First-principles data

At the rev-vdW-DF2 level, the bond scission of adsorbed SiH₂OH that gives SiHOH* and H* on molybdenum (111) (remark: not checked against measurements) shows a reaction energy at infinite separation of the adsorbed species of -0.16 eV.